formula  space group  case  method  remark  result
LaRuIrB2  I-4m2  on the lattice of LaRuCoB2  vdW-DF  -  average DOS within approximately ±0.2 eV of the Fermi level 0.444 states/eV per atom
CsGaC2S6  R-3  -  r2SCAN meta-GGA  doubtful  CBM effective mass 0.62 m_e
monocalcium aluminate  P21/m, #11  biaxial ε∥ = +0.8%, (001) plane  DFT (PBEsol)  -  strain energy Es 1.582 meV/atom; average in-plane stress (tensile positive) 3.033 GPa
Be4SO3  Amm2  -  HSE06 hybrid DFT  -  mean interatomic distance between sulfur and its 4 nearest neighbouring atoms 1.989 Å